Computed values

1. Cr8N (Fm-3m): HSE06 theoretical band gap 0.00 eV
2. Fe3GaSn2 (P6/mmm, #191): r2SCAN lattice constant a 5.129 Å, lattice constant c 4.508 Å, density 7.674 g/cm³, mean distance to the nearest neighbour 2.609 Å